DFT results

Ti_Al substitution at the Σ3 (112)[1-10] STGB in CsCl-type NiAl (GB solute coverage = 4.98 atoms nm⁻²) was studied in r2SCAN + Landauer transport (remark: this method missed its lab check on pure metals' clean boundaries; may not be converged), where its segregation-induced change in GB specific resistance equals 0.487 fΩ m², its RA product equals 0.778 fΩ m², its mean electron reflection probability equals 44.9 % and its Landauer–Büttiker conductance per unit area equals 0.5775 ×10¹⁵ S/m².
A Ga atom (neighbours O at 1.79, 1.81, 1.84 and 1.84 Å; nearest metal In at 2.97 Å; 2.38 Å from the defect) at interstitial H (charge +1; as a hydroxyl; nearest metals Ga at 2.4 Å, Zn at 2.6 Å, Ga at 3.2 Å, In at 3.2 Å and Ga at 3.4 Å) in low-density a-InGaZnO4 (ρ = 4.75 g/cm³) was studied in r2SCAN (remark: not checked against measurements; a learned potential made the glass; includes a lasting rearrangement of the glass; without the cell's charged background, about 0.2 eV higher per unit of positive charge; with the core hole its sign may differ), where its initial-state gallium 1s core-electron binding energy minus its mean value in the film without defects equals -0.29 eV and its Ga 1s BE shift (initial state only, same atom, defective minus pristine) equals 0.41 eV.
Within r2SCAN, Na and Sc co-doped wurtzite ZnO (4.17% and 4.17% of cation sites, respectively) (zero pressure, single Zn44Na2Sc2O48 SQS realization, lowest switching path found with all atoms free to move independently, 48 f.u.) (remark: not checked against measurements) is found to have a switching barrier E_b of 57.0 meV per formula unit.
Mo solute in Co1 Si2 (Fm-3m) (rich limits from the elemental reference phases or the onset of spontaneous vacancy formation, neglecting secondary compound phases) was studied in RPBE on r2SCAN geometries (remark: the same calculation in r2SCAN missed its lab check; this route is in doubt), where its equilibrium activation energy Q for diffusion via Co vacancies in the Co-rich limit, measured from its lowest-energy site equals 6.02 eV and its equilibrium E_a for Co-vacancy-assisted diffusion from the ground-state site, Si-rich equals 3.31 eV.
normal Al-O bond near the interface of a-Al2O3 on a-In3GaZn2O8 (2.8 Å into the amorphous Al2O3 from interface 2, total charge 0, reaction: Al-O + H2O → Al-OH + H-O) was studied in HSE06 (remark: one path at one site in one model; the bonds that change differ from those named; may include a change elsewhere in the stack; not checked against measurements), where its relative energy of the initial state (zero: separated neutral site and H2O gas molecule) equals 0.20 eV, its energy of the transition state with respect to the neutral site plus free H2O equals 0.67 eV and its energy of the final state with respect to the neutral site plus free H2O equals 0.48 eV.
the first intermediate in the aqueous cleavage of the Si-O bond of Si(OH)2-O in the ring Si(OH)2O(SiH2O)2 (a cluster model of strained SiO2) by HF with H3O⁺ (3 further explicit waters, etchant at 1 mol/L, its parts already together, associative path; at this point: adduct) was studied in ωB97M-V/SMD//B3LYP-D4, where its WBI(Si–O_leaving) equals 0.51, its IAO charge on the central Si atom equals 1.92 e, its IAO atomic charge on the departing O atom equals -1.00 e and its Wiberg bond index of the newly formed Si–F bond equals 0.50.
Within transition-state theory on rev-vdW-DF2//r2SCAN+rVV10, the reaction Hf(NMe2)4 → Hf(NMe2)3* + NMe2* (Hf(NMe2)4 = tetrakis(dimethylamido)hafnium) at a full inhibitor layer of butyl(dimethylamino)dimethylsilane (bound by SiMe2(nBu)(NMe2) → SiC8H20N* + ½ H2; 1.3 per nm²) on bare copper(111) (1.48 nm² periodic slab, gas held at 10 Pa) (remark: not checked against measurements; an unconfirmed saddle; the inhibitors move aside, over an unknown barrier; the product can fall back, so it assumes a further step that takes 1 s; with estimated vibrations) is found to have a log10(r_net / s⁻¹) per site at 150 °C, competing reactions neglected of -26.1, a log10(r_net / s⁻¹) per site at 250 °C, competing reactions neglected of -24.6 and a log10(r_net / s⁻¹) per site at 350 °C, competing reactions neglected of -23.6.
The reaction Ru(EtCp)2 → C14H17Ru* + H* (by C-H scission; Ru(EtCp)2 = bis(ethylcyclopentadienyl)ruthenium) at a full inhibitor layer of trichloro(propyl)silane (bound by Si(nPr)Cl3 → SiC3H7Cl* + 2 Cl*; 1.3 per nm²), less one molecule per cell, on bare ruthenium(0001) (in-plane cell area 1.57 nm²) was studied in optB88-vdW//r2SCAN+rVV10 (remark: not checked against measurements), where its apparent activation energy relative to the separated reactants equals -1.90 eV, its reaction barrier from the adsorbed state equals 0.49 eV, its ΔE_TS, inhibited minus uninhibited surface, each at its best site equals -0.23 eV and its final-state energy with products adsorbed, relative to reactants at infinite separation equals -2.63 eV.
The reaction Li(PMe3)* + F* → Li vacancy + LiF(PMe3)(g) at a top Li atom (originally bonded to 5 F) on LiF surface with (100) orientation (1.18 nm² slab cell) was studied in ωB97M-V//r2SCAN+rVV10 (remark: not checked against measurements), where its E_des of the etch product equals 3.82 eV.
the gas-phase reaction HfMeCl3 → HfMeCl2 + Cl was studied in PBE0-D3(BJ) (remark: not checked against measurements), where its DH_298 (bond dissociation enthalpy) equals 517.6 kJ/mol and its entropy of reaction, ΔS_rxn (T = 298 K, P = 1 bar) equals 154 J/(mol K).
a (001)-oriented rock-salt MgO/BeO superlattice (3/1 cation-layer period, stress-free, P21 symmetry) was studied in HSE06 on r2SCAN+rVV10 geometries (remark: not checked against measurements; functionals give different space groups), where its computed energy band gap equals 6.35 eV.
Within ωB97M-V/SMD//B3LYP-D4 with no outer waters, the [VOF2(H2O)3] species in an aqueous medium (spin-1/2, in a distorted octahedral environment) is found to have a HOMO level of -9.583 eV, an E_LUMO (possibly a diffuse state) of 0.583 eV, a solvation energy from a continuum solvent model of -153.9 kJ/mol and a total dipole μ_tot of 10.21 D.
Within r2SCAN+rVV10, tetragonal Hf0.5Zr0.5O2:Al,W (P42/nmc, 12.5% Al and 6.25% W relative to all cations) (no applied stress, one SQS realization with cell contents Hf13Zr13Al4W2O64) (remark: not checked against measurements; the tetragonal cell is distorted, and is tetragonal only on average) is found to have an orientationally averaged ε_∞ of 4.79.
polar orthorhombic (Pca21) HfO2 with La on 6.25% of the cation sites, compensating vacancies on 1.56% of the O sites and uncompensated vacancies on 1.56% of the O sites (stress-free, one quasi-random Hf30La2O62 cell) was studied in r2SCAN (remark: not checked against measurements), where its bulk modulus K (VRH) equals 200 GPa and its Hill-averaged shear modulus equals 104 GPa.
Within optB88-vdW//rev-vdW-DF2, the reaction Ir(acac)(CO)2* → Ir(acac)(CO)* + CO* on Ir(211) (acac: acetylacetonate) (remark: the same calculation in rev-vdW-DF2 missed its lab check) is found to have an activation energy (E_a) relative to the adsorbed reactant state of 0.01 eV and a saddle-point energy with respect to the gaseous reactant of -4.24 eV.
tetragonal (P42/nmc) Hf0.5Zr0.5O2 with Sr on 3.12% of the cation sites and compensating vacancies on 1.56% of the O sites (stress-free, one quasi-random Zr16Hf15SrO63 cell) was studied in LDA (remark: not checked against measurements; the tetragonal cell is distorted, and is tetragonal only on average), where its smallest pseudocubic lattice constant equals 5.036 Å, its intermediate axis length of the pseudocubic unit cell equals 5.037 Å and its longest edge of the pseudocubic cell equals 5.109 Å.
Within ωB97M-V//ωB97X-D3(BJ), the gas-phase dissociative ionization e⁻ + Mo(CO)3(CNMe) → Mo(CO)2(CNMe)⁺ + CO + 2 e⁻ (CNMe: methyl isocyanide) (remark: not checked against measurements; far from the other functionals; a ground state's spin is unsure) is found to have a thermodynamic threshold (T = 0 K) of 8.30 eV.
Within r2SCAN on r2SCAN+rVV10 geometries, a surface Si atom (bonded to H and 3 N; 0.1 Å below the surface's top heavy atom; one of 9 alike) of β-Si3N4(0001) with 6.0 Si-H and 6.0 NH per nm² is found to have a Bader charge on Si in the ground state of 2.99 e and an atoms-in-molecules (AIM) charge on Si with the core vacancy present and its charge counted of 2.79 e.
Within LAK on r2SCAN geometries, a Ga atom (bonded to 5 O; 3.90 Å from the defect) at an O vacancy holding one H (charge -1; as H on metal; the missing O was bonded to 3 Ga; nearest metals Ga at 1.7 Å, Ga at 1.9 Å, Ga at 2.3 Å, Ga at 3.4 Å and Ga at 3.6 Å) in amorphous Ga2O3 (remark: such values missed their lab check; a learned potential made the glass; metals trap two of the electrons, and in HSE06 such forms are almost never as stable as charge +1) is found to have a C_Q(⁷¹Ga) of -24.6 MHz.
The I2-type BSF on (0001) in Ga1 P1 (P63mc) was studied in PBEsol on r2SCAN geometries, where its planar fault energy equals -45.6 mJ/m².
An S atom (bonded to 2 H, and to Al of the surface; donating an H bond to F) of intact adsorbed H2S on a-Al2O3 (7.2 F/nm²) (coverage = 0.90/nm2) was studied in PBEsol ΔSCF on r2SCAN+rVV10 geometries (remark: not checked against measurements; one small patch, and a learned potential made the glass; the surface is metastable, as it has a lower form; a bond of the surface opens), where its S 2p3/2 binding energy shift relative to S bonded to 2 H in gas-phase H2S equals 0.83 eV.
Within r2SCAN+rVV10 on rev-vdW-DF2 geometries, an ordered monolayer of the carboxylic acid C3H6O2 (R-COOH → RCOO* + H*, R = ethyl, H* on a surface anion) on clean Cu2O(111) surface (remark: not checked against measurements; a non-stoichiometric surface may be more stable; a small difference, which magnifies errors; at one density or more, not every molecule is bonded to the surface; at one density or more, protons moved, so the layer isn't quite the equation's product; at one density or more, includes a rearrangement of the surface) is found to have a reaction energy per additional molecule as coverage goes from 3.23 to 4.84 nm⁻² (negative if favourable) of -1.0 eV.
The ligand transfer O* + SF4 → O-SF3* + F*, which hands F to a top Co atom (originally bonded to 5 O) on clean CoO(100) (1.42 nm² slab cell) was studied in transition-state theory on rev-vdW-DF2//r2SCAN+rVV10 (remark: not checked against measurements; a higher saddle may lie on the way; a surface atom is also pulled from its site), where its log10 of the first-order rate constant in s⁻¹ for reaction of the adsorbed reactant at 150 °C equals -0.8, its log10 of the first-order rate constant in s⁻¹ for reaction of the adsorbed reactant at 250 °C equals 1.8 and its log10 of the first-order rate constant in s⁻¹ for reaction of the adsorbed reactant at 350 °C equals 3.6.
Within r2SCAN on r2SCAN+rVV10 geometries, a C atom (in C2H6Ga; bonded to 3 H and Ga; one of 2 alike) of reacted GaMe3 (split into C2H6Ga (on Al) and CH3 (on Al)) on clean (111) surface of aluminum (coverage = 0.91/nm2) (remark: other products may be lower) is found to have a Bader charge on C in the ground state of -0.40 e, an atoms-in-molecules (AIM) charge on C with the core vacancy present and its charge counted of -1.20 e and a gain in QTAIM electron population of the adsorbate due to the core hole (exaggerates the charge transfer) of 0.70.
Within r2SCAN+rVV10//rev-vdW-DF2, SiH2N(CH3)2 on the Si-terminated (021) facet of TiSi2 in the C49 structure (axis convention a < c < b) (remark: the same calculation in rev-vdW-DF2 missed its lab check) is found to have a reaction energy of formation from gaseous CH4, NH3, SiH4 and H2 of 0.52 eV.
Within r2SCAN + T-matrix and Boltzmann transport, a Ge dopant on a C site (Ge_{C}) in 3C-SiC (electrically neutral, 1x10^20 defects/cc) (remark: this method missed its lab check; may not be converged in the phonon mesh) is found to have a κ_ph at room temperature for a 20 nm phonon-boundary scattering length of 29.1 W/mK, a κ_ph at room temperature for a 100 nm phonon-boundary scattering length of 62.0 W/mK and a κ_ph at room temperature for a 1000 nm phonon-boundary scattering length of 103 W/mK.
gaseous LaHEt2 (name: diethylhydridolanthanum) was studied in ωB97M-V//ωB97X-D3(BJ), where its C 2p character of the orbital vacated on vertical ionization equals 64 %, its La 5d character of the orbital vacated on vertical ionization equals 18 %, its H 1s character of the orbital vacated on vertical ionization equals 9 % and its r_rms of the orbital vacated on vertical ionisation equals 1.6 Å.
Within ωB97M-V//ωB97X-D3(BJ), the gas-phase dissociative ionization e⁻ + Nb(NMe2)5 → Nb(NMe2)4 + NMe2⁺ + 2 e⁻ (remark: not checked against measurements; a ground state's spin is unsure; the ion is taken intact, though it has a lower isomer) is found to have a thermodynamic threshold (T = 0 K) of 10.89 eV.
the gas-phase dissociative electron attachment e⁻ + SbMe3 → SbMe2⁻ + CH3 was studied in ωB97M-V//ωB97X-D3(BJ) (remark: not checked against measurements), where its thermodynamic threshold (T = 0 K) equals 1.67 eV.
Within PBE0-D3(BJ)//ωB97X-D3(BJ), the gas-phase reaction HfCpCl3 + Si(NH2)4 → Hf(NH2)CpCl2 + SiCl(NH2)3 (second reactant: a molecular model of an amino group; surface modeled: silicon nitride) (remark: not checked against measurements; the saddle lies below the separated products; another of the model's groups binds in the highest saddle, which may lie too low) is found to have a Δ‡H at 298 K (singlet PES, referenced to separated reactants) of -24.9 kJ/mol.
The reaction AsH3(g) → AsH2* + H* (dissociative adsorption) at the two atoms of the upper terrace's last dimer (bare Si and bare Si) on otherwise H-covered Si(001)-2×1 with rebonded SB steps (4.73 nm² cell) was studied in rev-vdW-DF2//r2SCAN+rVV10 (remark: not checked against measurements), where its binding energy before reaction (negative if bound) equals -0.57 eV and its reaction energy relative to the separated reactants equals -2.29 eV.
Mg substituting for Ga at the (110) antiphase boundary in As1 Ga1 (F-43m) (with an in-plane translation away from the ideal structure, q = -1) was studied in r2SCAN (VASP) (remark: not checked against measurements; the reference site may not be converged), where its ΔE_seg (site adjacent to the fault plane, nearest position, negative = segregation favored) equals 0.634 eV and its ΔE_seg (most favorable site near the fault, negative = segregation favored) equals -0.093 eV.